formula	space group	system	theory	remark	result
PdNiCl6	R-3	-	DFT-r2SCAN	not the ground state	calculated density 3.819 g/cm^3; mean nearest-neighbour (NN) spacing 2.360 Å; a-axis lattice constant 5.938 Å; unit cell dimension c 16.14 Å; mean bond length between the Cl site and its 2 nearest neighbours 2.369 Å
La<sub>2</sub>Ru<sub>2</sub>Zn	Immm, #71	-	WC	-	volume 20.9 A^3/atom
zinc blende CoN	-	at 6 GPa	HISS	without LO-TO splitting	highest phonon wavenumber at q = 0 (without LO–TO splitting) 714 cm⁻¹
L12 FePt<sub>3</sub>	-	-1.6% biaxial strain in the (001) plane	DFT-PBEsol	not the ground state; without LO-TO splitting	highest phonon wavenumber at q = 0 (without LO–TO splitting) 205 cm⁻¹
Ge<sub>7</sub>C	Pm, #6	-	HSE12s	-	lowest zone-centre optic mode frequency (negative when imaginary) 58.15 cm⁻¹
Sn<sub>3</sub>Ge<sub>2</sub>C	I-4m2, #119	-	DFT-r2SCAN	-	volume 24.1 A^3/atom
Sn<sub>7</sub>C	Amm2, #38	-	DFT-r2SCAN	-	density of states within about 0.2 eV of the Fermi energy 0.267 states/eV per atom
La2Co2AlSi	P4mm	-	N12	-	enthalpy of formation -0.63 eV atom⁻¹